Computed values

| formula | space group | system | functional | shear modulus (Hill average) [GPa] | Young's modulus (Hill average) [GPa] | elastic constant C11 [GPa] | elastic constant C12 [GPa] | elastic constant C13 [GPa] | elastic constant C33 [GPa] |
|---|---|---|---|---|---|---|---|---|---|
| HfTaAlC | P-3m1 | P-3m1 order with 17% unlike pairs | PET-OMAD-S (machine-learned potential) | 101.6 | 249.7 | 276.4 | 82.34 | 97.89 | 270.6 |